First-principles data

V2WIn in #123
functional: GGA-PBEsol
elastic constant C13: 133.1 GPa
elastic constant C33: 227.4 GPa
elastic constant C44: 106.7 GPa
Poisson's ratio (Hill average): 0.293
longitudinal speed of sound in a polycrystal: 5.134 km/s
transverse speed of sound in a polycrystal: 2.776 km/s

CsScTe2 in #194
functional: LDA
elastic constant C13: 24.18 GPa
elastic constant C33: 71.75 GPa
elastic constant C44: 24.65 GPa
Poisson's ratio (Hill average): 0.262
longitudinal speed of sound in a polycrystal: 3.395 km/s
transverse speed of sound in a polycrystal: 1.928 km/s

Hf2GaN in R3m
functional: GGA-PBEsol
elastic constant C13: 105.3 GPa
elastic constant C33: 280.3 GPa
elastic constant C44: 112.2 GPa
Drude plasma energy (mean over directions): 4.217 eV
Drude plasma energy (in the basal plane): 4.631 eV
Drude plasma energy (along c): 3.233 eV

Cd4SrO5 in #87
functional: GGA-PBEsol
elastic constant C13: 86.18 GPa
elastic constant C33: 192.6 GPa
elastic constant C44: 47.97 GPa
Poisson's ratio (Hill average): 0.321
longitudinal speed of sound in a polycrystal: 5.130 km/s
transverse speed of sound in a polycrystal: 2.635 km/s

VMoSe2Te2 in P-6m2
functional: rVV10
elastic constant C13: 14.04 GPa
elastic constant C33: 50.28 GPa
elastic constant C44: 11.96 GPa
largest spin moment on one atom: 0.936 μB
Poisson's ratio (Hill average): 0.277

BeCu2Cl4 in #121
functional: GGA-PBEsol
elastic constant C13: 31.28 GPa
elastic constant C33: 52.31 GPa
elastic constant C44: 21.23 GPa
transverse speed of sound in a polycrystal: 2.006 km/s
elastic Debye temperature: 248.9 K

HfTiAuCu in P4mm
functional: GGA-PBEsol
elastic constant C13: 122.5 GPa
elastic constant C33: 225.4 GPa
elastic constant C44: 90.10 GPa
Drude plasma energy (mean over directions): 4.360 eV
Drude plasma energy (in the basal plane): 4.624 eV
Drude plasma energy (along c): 3.778 eV

BaMgTe2 in #166
functional: LDA
elastic constant C13: 32.38 GPa
elastic constant C33: 71.17 GPa
elastic constant C44: 27.50 GPa
Poisson's ratio (Hill average): 0.293
longitudinal speed of sound in a polycrystal: 3.665 km/s
transverse speed of sound in a polycrystal: 1.982 km/s

TaV3S4Se4 in #156
functional: rVV10
elastic constant C13: 14.89 GPa
elastic constant C33: 46.94 GPa
elastic constant C44: 7.79 GPa
largest spin moment on one atom: 0.926 μB
Poisson's ratio (Hill average): 0.291

ZrIn2Zn in #139
functional: GGA-PBEsol
elastic constant C13: 53.95 GPa
elastic constant C33: 156.4 GPa
elastic constant C44: 54.56 GPa
Drude plasma energy (mean over directions): 4.853 eV
Drude plasma energy (in the basal plane): 4.877 eV
Drude plasma energy (along c): 4.805 eV

In5GaP6 in #115
functional: GGA-PBEsol
elastic constant C13: 54.21 GPa
elastic constant C33: 100.2 GPa
elastic constant C44: 45.38 GPa
Poisson's ratio (Hill average): 0.286
Vickers hardness (empirical estimate): 5.211 GPa
longitudinal speed of sound in a polycrystal: 4.955 km/s

VRuCo2 in #123
functional: BEEF-vdW
elastic constant C13: 181.2 GPa
elastic constant C33: 371.3 GPa
elastic constant C44: 183.5 GPa
Poisson's ratio (Hill average): 0.272
longitudinal speed of sound in a polycrystal: 6.718 km/s
transverse speed of sound in a polycrystal: 3.760 km/s

ScZn2Ge in #123
functional: HSE
elastic constant C13: 42.48 GPa
elastic constant C33: 133.6 GPa
elastic constant C44: 62.57 GPa
Poisson's ratio (Hill average): 0.215
longitudinal speed of sound in a polycrystal: 5.144 km/s
transverse speed of sound in a polycrystal: 3.100 km/s

AuCu2VSe4 in #111
functional: GGA-PBEsol
elastic constant C13: 21.42 GPa
elastic constant C33: 80.78 GPa
elastic constant C44: 16.22 GPa
Poisson's ratio (Hill average): 0.277
longitudinal speed of sound in a polycrystal: 3.246 km/s
transverse speed of sound in a polycrystal: 1.804 km/s

ReFe4 in #139
functional: GGA-PBEsol
elastic constant C13: 213.4 GPa
elastic constant C33: 328.0 GPa
elastic constant C44: 160.7 GPa
largest spin moment on one atom: 2.433 μB
Poisson's ratio (Hill average): 0.308
longitudinal speed of sound in a polycrystal: 5.736 km/s

TiGe3C4 in P3m1
functional: GFN1-xTB (tight binding)
elastic constant C13: 81.41 GPa
elastic constant C33: 295.2 GPa
elastic constant C44: 59.78 GPa
Poisson's ratio (Hill average): 0.280
longitudinal speed of sound in a polycrystal: 7.064 km/s
transverse speed of sound in a polycrystal: 3.902 km/s